First-principles data

PBEsol ΔSCF on r2SCAN+rVV10 geometries predicts that a surface Rh atom (bonded to 9 Rh, and to Si of the adsorbate; 0.1 Å above the adsorbate-free surface's top heavy atom; one of 3 alike) beside the adsorbed product of the step SiMe3* → SiMe2* + Me* (earlier: SiMe3(NMe2) dissociates at its bond to NMe2) on bare Rh(111) surface (at a coverage of 1.01/nm²) (remark: its lab check passed, but had no case like this; the product may have lower forms) has a Rh 3d5/2 core-level binding energy relative to E_F (calibrated against one experimental peak) of 306.91 eV and a Rh 3d5/2 chemical shift referenced to the substrate's own Rh 3d5/2 line of -0.31 eV.